Simulation summary

Se replacing Ge at the coherent twin interface with (111) twin plane in cubic Ge [Fd3̄m] (net charge 0 e) was studied in r²SCAN (VASP), where its ΔV_rel at a site remote from the fault plane equals 11.6 Å³.
Within r2SCAN, a complex of phosphorus at the silicon position and phosphorus at the silicon position in beta-Si₃N₄ (most stable geometry for each charge state) (remark: the pair may not be bound; not checked against measurements) is found to have a relaxation volume of the defect with charge +2, electron chemical potential at the VBM of -5.6 Å³, a ΔV_rel (q = +2, EF = EC) of -1.0 Å³, a gradient of formation energy against tensile biaxial strain, (001) plane, charge +2, p-type limit (EF at VBM) of 109 meV/%, a strain sensitivity of the defect formation energy under [100] uniaxial tensile stress, signed minimum over orientations (q = +2, Fermi level at VBM) of 22 meV/% and a maximum strain derivative of the defect formation energy over orientations, uniaxial tension along [100], charge state +2, Fermi level at the VBM of 40 meV/%.